DFT results

Ca2RuSnO6 (space group P4/mmm) by SCAN (remark: doubtful: a missing or small moment may come from starting with too little spin, or none) => net magnetization 0.00 μB per atom
cubic PtPdSi (space group F-43m, no. 216) by PBEsol => density of electronic states g(E) within roughly 0.2 eV on either side of the Fermi level 0.551 states/eV per atom, mean Fermi velocity ⟨vF⟩ 7.704 10⁵ m/s